We ran r²SCAN+rVV10 on AlMe3 adsorbed on fluorinated bixbyite Y2O3(111), with 3.1 bridging F per nm² (coverage 0.52 per nm², intact) and found that its shortest adsorbate–surface C–Y distance is 2.71 Å, its shortest adsorbate–surface Al–O distance is 1.82 Å, its largest Δd(Al-C) on adsorption is 0.095 Å and its largest Δd(C-H) on adsorption is 0.012 Å.